First-principles data

crystal; space group; method; remark; energy relative to the P2/m order [meV/atom]
Ni2GaSnAl; Cm; HSE06; doubtful: it includes the strain energy of another functional's geometry; -12.83